With PET-OMat-S (machine-learned potential), we obtain for YLi4Ag [#216] a formation energy from the elements of 0.0 eV per atom.
With HSE06, we obtain for Al4PAsSb2 [#115] a formation energy from the elements of -0.4 eV per atom.
Calculations on Mn3PtN [#115] with r²SCAN yield a formation energy from the elements of -0.7 eV per atom.
With vdW-DF-C09, we obtain for AgGaGeSe4 [#82] a formation energy from the elements of -0.3 eV per atom.
With r²SCAN, we obtain for BaPbTi3O8 [Cm] a formation energy from the elements of -3.0 eV per atom.
With SevenNet-l3i5 (machine-learned potential), we obtain for Ca2RhN2 [#139] a formation energy from the elements of -0.7 eV per atom.
With LDA, we obtain for Mg3NBi [#221] a formation energy from the elements of -0.8 eV per atom.
Calculations on ScPtAu [#107] with HSE06 (remark: doubtful: it includes the strain energy of another functional's geometry) yield a formation energy from the elements of -1.0 eV per atom.